First-principles data

[Co(NH₂OH)(H₂O)₅]²⁺ in aqueous solution, octahedral, quartet, ligand bound by 1 O on N, protonated at amine N; ligand, in any protonation state: hydroxylamine by ωB97M-V/SMD//B3LYP-D4 with no outer waters -> Wiberg bond order from Co to the ligand's O on N 0.27, lowest Wiberg bond order from Co to water 0.14, highest Wiberg bond order from Co to water 0.15
low-k organosilicate glass (SiCOH) with a 1:1 CH3:Si ratio (Si₂₂C₂₂O₃₃H₆₆ supercell), reaction Si-CH3 + H2O → Si-OH + CH4 of one molecule with one Si-CH3 bond, attack on Si bonded to 3 O and 1 C, cleaving one typical 1.84 Å bond to C that carries 3 H and 1 Si, at 109°, 112° and 112° to that bond by rev-vdW-DF2 on r2SCAN+rVV10 geometries (remark: the same calculation in r2SCAN+rVV10 missed its lab check on reaction energies; the glass is a bond-switching model) -> reaction energy (from the free gas and the empty glass, with the by-product removed to the gas, negative if favourable) -1.10 eV
the aqueous equilibrium [NiF3(H2O)3]⁻ ⇌ [NiF3(OH)(H2O)2]²⁻ + H⁺ by r2SCAN-D4/SMD//B3LYP-D4 with 12 explicit outer waters (remark: the same calculation in ωB97M-V/SMD missed its lab check; the method's mean absolute error on like measurements is 2.6 log units; a species may have a lower form) -> pKa at 25 °C 10.2
a-SiO₂ (4.1 OH/nm²), reaction [C4H11O2Si]* + Ru(tmm)(CO)3 → [C4H11O2Si]Ru(tmm)(CO)2* + CO (Ru(tmm)(CO)3 = tricarbonyl(trimethylenemethane)ruthenium) at a full inhibitor layer of butyltrihydroxysilane (bound by Si(nBu)(OH)3 + H* → SiC4H11O2* + H2O; 2.8 per nm²), 1.45 nm² supercell, gas pressure 10 Pa by transition-state theory on optB88-vdW//r2SCAN+rVV10 (remark: not checked against measurements; an unconfirmed saddle; one patch of a glass that a learned potential made; the slab has a lower form; with estimated vibrations) -> Arrhenius activation energy of the reaction from the adsorbed state (250 °C) 1.54 eV, log10 of the rate constant of the reaction from the adsorbed state in s⁻¹ (250 °C) -2.9, log10 of the reverse rate constant in s⁻¹ (250 °C) 9.6, log10 of the reaction probability per collision (250 °C) -12.8
P substituting for Si at the (112)[1-10] symmetric tilt grain boundary in C11b MoSi2, 1.22 solute atoms per nm² by PBEsol + Landauer transport (remark: the same calculation in r2SCAN missed its lab check on pure metals' clean boundaries; may not be converged; sensitive to the cell, as the crystal has few channels) -> specific resistance added to the clean boundary's -3.7 fΩ m², specific resistance 10.0 fΩ m², mean electron reflection probability 59.1 %, Landauer conductance per area 0.05903 ×10¹⁵ S/m²
gaseous Ru(C6H6), name: (benzene)ruthenium by ωB97X-D3(BJ) -> zero-point energy 2.795 eV
AlCl₃ over Ru(0001) partly covered by a (2×2) O adlayer of one-quarter monolayer in hcp threefold hollows, molecular adsorbate, areal density 0.99 nm⁻² by r2SCAN+rVV10 -> shortest bond from adsorbate Cl to surface Ru 2.49 Å, shortest bond from adsorbate Al to surface O 1.79 Å, largest change in Al-Cl bond length on adsorption 0.182 Å
wurtzite GaN with Sc on 41.7% of the cation sites, (0001) film at 0% biaxial strain, one quasi-random Ga28Sc20N48 cell, single domain by DFT-PBEsol (remark: the same calculation in r2SCAN+rVV10 missed its lab check) -> piezoelectric constant d33,f of a clamped film (along its normal) 10.27 pm/V